beta-GaN by DFT (PBE) -> ρ<sub>calc</sub> 5.892 g cm⁻³, ⟨d<sub>NN</sub>⟩ 1.972 Å, lattice constant a 4.553 Å, ⟨d<sub>NN</sub>⟩ (N site, 4-fold coordination) 1.972 Å [measured: density 6.095 g/cm³ (zincblende), a = 4.51 Å (cubic)]
tetragonal AlNbO<sub>4</sub> [P-4m2, #115] by DFT (PBEsol) -> ρ<sub>calc</sub> 5.227 g cm⁻³, ⟨d<sub>NN</sub>⟩ 1.900 Å, lattice constant a 3.377 Å, c 5.124 Å, ⟨d<sub>NN</sub>⟩ (Al site, 4-fold coordination) 1.901 Å
monoclinic Ge<sub>2</sub>Sc<sub>2</sub>Te<sub>5</sub> [Cm, #8] by DFT (PBE) -> ρ<sub>calc</sub> 5.461 g cm⁻³, ⟨d<sub>NN</sub>⟩ 2.842 Å, lattice constant a 13.31 Å, unit cell dimension b 5.942 Å, c 9.423 Å, conventional unit cell angle β 134.6 degrees
cubic Ba<sub>2</sub>Si [Fm-3m, #225], +0.75% biaxial strain in the (001) plane by DFT (PBEsol) -> ρ<sub>calc</sub> 4.139 g cm⁻³, ⟨d<sub>NN</sub>⟩ 3.404 Å, distance from barium to the closest atom in its first coordination shell 3.404 Å, maximum first-shell bond length around barium 3.404 Å, lattice strain Δd/d<sub>0</sub> of the (001) planes -0.393 %
trigonal Sn<sub>2</sub>ZnSeTe<sub>2</sub> [P-3m1, #164] by DFT (PBE) -> ρ<sub>calc</sub> 6.275 g cm⁻³, ⟨d<sub>NN</sub>⟩ 2.976 Å, lattice constant a 4.307 Å, c 10.49 Å, ⟨d<sub>NN</sub>⟩ (Zn site, 6-fold coordination) 2.933 Å
monoclinic RbNaBi<sub>2</sub>O<sub>4</sub> [C2, #5] by DFT (PBE) -> ρ<sub>calc</sub> 5.670 g cm⁻³, ⟨d<sub>NN</sub>⟩ 2.231 Å, lattice constant a 7.811 Å, unit cell dimension b 9.373 Å, c 5.959 Å, conventional unit cell angle β 127.6 degrees
monoclinic CrZnSSe [Cm, #8] by DFT (PBE) (remark: not the ground state) -> ρ<sub>calc</sub> 4.359 g cm⁻³, ⟨d<sub>NN</sub>⟩ 2.382 Å, lattice constant a 6.944 Å, unit cell dimension b 3.867 Å, c 6.926 Å, conventional unit cell angle β 110.7 degrees
monoclinic YIn<sub>3</sub>Al<sub>2</sub>N<sub>6</sub> [Cm, #8] by DFT (PBE) -> ρ<sub>calc</sub> 5.499 g cm⁻³, ⟨d<sub>NN</sub>⟩ 2.007 Å, lattice constant a 11.45 Å, unit cell dimension b 3.423 Å, c 9.704 Å, conventional unit cell angle β 114.9 degrees
hexagonal KSnAs [P6<sub>3</sub>/mmc, #194] by DFT (PBEsol) -> ρ<sub>calc</sub> 3.938 g cm⁻³, ⟨d<sub>NN</sub>⟩ 3.070 Å, lattice constant a 4.759 Å, c 10.01 Å, ⟨d<sub>NN</sub>⟩ (Sn site, 3-fold coordination) 2.748 Å
tetragonal CoCu<sub>3</sub>AgCd<sub>3</sub> [P4mm, #99] by DFT (PBE) (remark: not the ground state) -> ρ<sub>calc</sub> 9.050 g cm⁻³, ⟨d<sub>NN</sub>⟩ 2.682 Å, lattice constant a 4.181 Å, c 7.292 Å, ⟨d<sub>NN</sub>⟩ (Cu site, 12-fold coordination) 2.764 Å
trigonal Zr<sub>4</sub>Al<sub>2</sub>CO [P-31m, #162] by DFT (PBEsol) -> ρ<sub>calc</sub> 5.676 g cm⁻³, ⟨d<sub>NN</sub>⟩ 2.438 Å, lattice constant a 5.613 Å, c 14.37 Å
rhombohedral Li<sub>7</sub>HfO<sub>6</sub> [R3, #146] by DFT (PBEsol) -> ρ<sub>calc</sub> 4.020 g cm⁻³, ⟨d<sub>NN</sub>⟩ 1.921 Å, lattice constant a 5.582 Å, c 14.84 Å, ⟨d<sub>NN</sub>⟩ (Hf site, 6-fold coordination) 2.083 Å